First-principles data

Task: estimate the SevenNet-0 (machine-learned potential) result for Na$_{2}$Bi$_{2}$O$_{2}$SSe (Cmm2) (chemically ordered, P4mm).
Answer: cell volume per atom 19.6 Å^3/atom

Task: estimate the r2SCANh result for PbBiSbTe4 (P21/m).
Answer: computed band gap 1.00 eV

Task: estimate the TPSS result for Sn2Si4C3Ge3 (Pmm2) (+1% biaxial strain in the (010) plane).
Answer: mean density of states in a window of roughly ±0.4 eV centred on E$_{F}$ 0.046 states/eV per atom

Task: estimate the GGA-PBEsol result for BaMoWO$_{6}$ (P$\bar{3}$1m).
Answer: mean density of states in a window of roughly ±0.4 eV centred on E$_{F}$ 0.536 states/eV per atom, max. atomic spin moment m$_{s}$ 1.039 μ_B and E − E(P312 ordering) 27.94 meV per atom

Q: What does HSE06 give for Cu$_{2}$PbSeS$_{2}$ (Cc)?
A: The cell volume per atom is 22.2 Å^3/atom.

Task: estimate the LAK result for LiIr2AgO6 (R3) (remark: doubtful: it includes the strain energy of another functional's geometry).
Answer: ΔH$_{f}$ -0.91 eV/atom

Task: estimate the MACE-MPA-0 (machine-learned potential) result for Ti$_{4}$Ru$_{3}$Al (Pmmm).
Answer: cell volume per atom 14.8 Å^3/atom

Q: What does rev-vdW-DF2 give for AlAsSiS (P3m1) (-0.5% biaxial strain in the (0001) plane)?
A: The directionally averaged hole effective mass (harmonic mean) is 0.432 m_0, the median optical excitation energy is 4.512 eV, the strain energy per atom is 0.523 meV per atom and the average in-plane stress (tensile positive) is -0.713 GPa.

Task: estimate the HSE06 result for TlPbGeO3F (P-6m2) (at 15 GPa).
Answer: computed direct band gap 3.443 eV

Task: estimate the r²SCAN result for FeCo$_{2}$NiPd (P1).
Answer: magnetization M 1.51 Bohr magnetons per atom

Task: estimate the r²SCAN result for PbSi$_{6}$CGe$_{6}$ (Cm) (+1% equibiaxial strain in (001)).
Answer: cell volume per atom 20.7 Å^3/atom

Q: What does GGA-PBEsol give for Ta2PdSi2 (P4/mbm)?
A: The cell volume per atom is 14.9 Å^3/atom.

Q: What does PBE0@PBE give for Hg3Cd5S7Se (P3m1)?
A: The computed direct band gap is 1.596 eV.

Q: What does GGA-PBEsol give for K$_{2}$ScTlCl$_{6}$ (R3)?
A: The unit-cell edge length a is 7.480 angstrom, the length of lattice vector c is 37.54 angstrom, the mass per unit volume is 2.959 g/cc and the average nearest-neighbor distance ⟨d$_{NN}$⟩ is 2.660 angstrom.

Task: estimate the GGA-PBEsol result for Rh$_{3}$Zn (Imm2) (+1.5% equibiaxial strain in (100)).
Answer: cell volume per atom 13.7 Å^3/atom

Task: estimate the SOGGA result for Rb$_{2}$PdH$_{6}$ (Fm$\bar{3}$m).
Answer: cell volume per atom 16.6 Å^3/atom

Q: What does HSE06+D3 give for SO$_{2}$ (Aea2) (1 GPa)?
A: The d$_{max}$ from S to its first coordination shell is 1.423 angstrom and the relative change in volume ΔV/V$_{0}$ is -9.959 %.

Task: estimate the HSEsol result for LaF$_{3}$ (P6$_{3}$/m).
Answer: computed band gap 9.87 eV
Experiment gives LaF3 (P-3c1) a band gap of 10.0 eV (approximate).

Task: estimate the AM05 result for Ni$_{7}$Co (R$\bar{3}$m).
Answer: magnetization M 0.70 Bohr magnetons per atom

Q: What does GGA-PBEsol give for CrPd$_{3}$Au (C2/c) (AFM, alternating (001) planes)?
A: The mean density of states in a window of roughly ±0.2 eV centred on E$_{F}$ is 0.950 states/eV per atom, the max. atomic spin moment m$_{s}$ is 3.013 μ_B and the energy referenced to the state obtained from a ferromagnetic (FM) initial guess is -145.7 meV per Cr atom.

Task: estimate the GGA-PBEsol result for BaCaMg$_{4}$P$_{4}$ (Cmmm).
Answer: cell volume per atom 22.1 Å^3/atom

Task: estimate the DD-RSH-CAM result for K$_{2}$CdTiO$_{4}$ (I$\bar{4}$) (+1.12% [001]/[110] shear strain).
Answer: computed band gap 6.39 eV

Q: What does PBEsol+DMFT give for Ca$_{2}$NiN$_{2}$ (C2/m)?
A: The maximum long-time d-shell magnetic moment in the paramagnetic phase is 0.047 μ_B and the maximum instantaneous local moment of a d shell is 1.043 μ_B.

Q: What does GLLB-SC give for KTlI$_{2}$ (R$\bar{3}$m)?
A: The directionally averaged hole effective mass (harmonic mean) is 1.267 m_0.